Computed values

Tl2HgSiSe4 (I-42m) was studied in HSE06, where its calculated E_g (direct) equals 1.32 eV, its calculated SOC-corrected band gap equals 1.10 eV and its calculated smallest direct gap including spin–orbit coupling (SOC) equals 1.10 eV.
Within r2SCAN, As2CaRh2 (#129) is found to have an electric field gradient (EFG) V_zz at calcium nuclei of 0.56 ×10²¹ V/m², an asymmetry parameter of the electric field gradient at Ca of 0.00, a size of the Ca NMR quadrupolar coupling C_Q of 0.549 MHz and a frequency of the uppermost Ca NQR line of 0.118 MHz.